Computed values

Hf2CPo (P6_3/mmc, hexagonal) / r²SCAN, intrinsic part, bands filled at 300 K / intrinsic spin Hall conductivity calculated with r²SCAN: -640 ħ/e S/cm / unconventional spin Hall conductivity (r²SCAN, spin polarisation along the spin flow): 416 ħ/e S/cm